{"compound": "thermal ALD of Ir on Ir(111) from Ir(MeCp)(cod), then CH3CH(CH3)OH", "system": "doses: 10 Pa for 2 s then 100 Pa for 10 s, with 5 s purges, cod: 1,5-cyclooctadiene", "method": "a mean-field microkinetic model on optB88-vdW//rev-vdW-DF2 (worse than guessing on published processes)", "remark": "this model missed its lab check; the model has no sink for the precursor's carbon, so any that stays limits growth; no growth of Ir, with solid C favoured; that may be false, as this functional puts deposition too far uphill", "net number of Ir atoms deposited per unit area per cycle at 100 °C [atoms/nm²]": 0.00, "net number of Ir atoms deposited per unit area per cycle at 200 °C [atoms/nm²]": 0.00, "net number of Ir atoms deposited per unit area per cycle at 300 °C [atoms/nm²]": 0.00, "net number of Ir atoms deposited per unit area per cycle at 400 °C [atoms/nm²]": 0.00}